First-principles data

ZnBa2N2 [I4/mmm, no. 139]
functional: r²SCANh
heat of formation: -0.6 eV per atom

1T-CrTe2 [P-3m1]
functional: r²SCAN+rVV10
monolayer ionization potential: 5.54 eV
vacuum level offset ΔE_vac between the two sides of an isolated layer: 0.00 eV
computed E_g(monolayer) − E_g(bulk): 0.00 eV
isolated-layer net areal moment density m/A: 21.4 μB per nm²
exfoliation energy: 27.5 meV/Å²

Sn16NiCa47O16 [Fmm2, no. 42]
functional: r2SCAN
heat of formation: -1.8 eV per atom

Ru2TmGe2 [I4/mmm, no. 139]
functional: r2SCAN
heat of formation: -0.7 eV per atom

rhombohedral BiAlO3 [R3c], interstitial Al
functional: the study of a defect (r²SCAN, against HSE06's band edges, with one trapped carrier's self-interaction removed)
E_f(defect) at E_F = (E_V + E_C)/2 for the most favorable chemical potentials: 3.85 eV
interstitial E_f at E_F = E_g/2 (elemental chemical potential): -1.31 eV

Sr3Te4 [C2/m, no. 12]
functional: HSE06
computed direct band gap: 1.05 eV
computed E_g^SOC: 0.58 eV

TaLi7O6 [R3, no. 146]
functional: HSE06
computed direct band gap: 6.40 eV
computed E_g^SOC: 6.14 eV
ρ_calc: 4.23 g/cm3
energy relative to the most stable decomposition products: 32 meV/atom

La3Ag3Bi4 [I-43d]
functional: r2SCAN
bulk modulus B_0: 62 GPa

CoNb18Ta9B36 [Imm2, no. 44], non-spin-polarized
functional: r2SCAN
ρ_calc: 9.27 g/cm3
E_coh per atom: 7.20 eV per atom
total DOS at the Fermi energy: 0.284 per eV per atom

(3 0 1) Rh8Ti surface [I4/mmm, no. 139]
functional: RPBE
remark: on (301), C next to Rh and Ti, H to Rh
E_ads(dissociated CH4, adjacent fragments, RPBE): 0.25 eV

La5Si3 [P6_3/mcm, no. 193]
functional: r2SCAN
heat of formation: -0.6 eV per atom

WHfSi [P-62m, no. 189]
functional: r2SCAN
heat of formation: -0.5 eV per atom

NiTaRb2S4 [C2/c, no. 15], neutral missing Ta atom (v(Ta))
functional: r²SCAN+rVV10
ΔM_tot per vacancy: -1 Bohr magnetons

(1 1 1) TcZr2Si2 surface [P4/mbm, no. 127]
functional: r2SCAN
electron work function: 4.2 eV

cobalt distannide [I4/mcm, no. 140]
functional: PBEsol
heat of formation: -0.1 eV per atom

NbBi24As7S48 [P1, no. 1]
functional: r²SCAN+rVV10
ρ_calc: 5.80 g/cm3
energy relative to the most stable decomposition products: 60 meV/atom
E_coh per atom: 3.32 eV per atom

BeK2O2 [P2_1/c, no. 14], neutral missing Be atom (v(Be)), Be-rich
functional: r2SCAN
formation energy: 6.5 eV

(1 1 0) In4NiMg surface [I4/mcm, no. 140]
functional: RPBE
RPBE adsorption energy of H: -0.053 eV
CO adsorption energy (RPBE): -1.03 eV
ΔE(*H) − ΔE(*CO) (GGA-RPBE): 0.97 eV

(1 1 1) CrB-type tantalum monoboride surface
functional: r²SCAN+rVV10
electron work function: 4.4 eV
experiment: TaB (Cmcm): work function 2.9 eV

Cs2Li2ZrS4 [C222]
functional: r²SCAN+rVV10
magnetic moment per atom: 0.0 μB/atom

Sr2LaSbO6 [P21/c], (001) surface
functional: r2SCAN
surface energy σ: 1.1 J m⁻²

CuHfGe [P-62m, no. 189]
functional: r2SCAN
bulk modulus B_0: 146 GPa

Mg3ZnSe4 [P-43m]
functional: HSE06
valence band complexity factor N_v*K* from HSE06: 1.9
HSE06 hole effective mass along the lightest direction: 1.13 m₀
HSE06 hole effective mass along the heaviest direction: 1.13 m₀
smallest HSE06-calculated vertical energy distance from the hole band to the next band near the VB edge: 0.00 eV
assured p-type complexity factor at the HSE06 level: 1.9
assured hole DOS mass m_dh calculated with the HSE06 hybrid functional: 1.76 m₀

(0001) Co3Zr7 surface [P6_3mc, no. 186], non-spin-polarized
functional: r2SCAN
surface energy σ: 1.9 J m⁻²